DFT results

| formula | symmetry | functional | first-neighbor distance r(Pm–Te) [Å] | first-neighbor distance r(Nd–Te) [Å] | first-neighbor distance r(K–Te) [Å] |
|---|---|---|---|---|---|
| K$_{3}$NdPm$_{2}$Te$_{6}$ | C2/m, No. 12 | r2SCAN+rVV10 | 3.17 | 3.18 | 3.48 |